DFT results

crystal, theory, remark, result
elementary step MoOI4* → MoOI3* + I* on Si-terminated MoSi2(10-11) (hexagonal phase), harmonic transition-state theory on r2SCAN+rVV10//rev-vdW-DF2, the same calculation in rev-vdW-DF2 missed its lab check on barriers; the surface itself rearranges; the saddle has no imaginary mode on a rigid slab; the saddle is mainly another motion than the bond's breaking; further bonds break past the saddle, log10 of the reverse reaction rate per site in s⁻¹ at unit coverages and 300 °C 1.5
gas-phase reaction Ga(OH) → Ga + OH, ωB97M(2)//PBE0-D3(BJ), not checked against measurements, BDE at 298 K 460.8 kJ mol⁻¹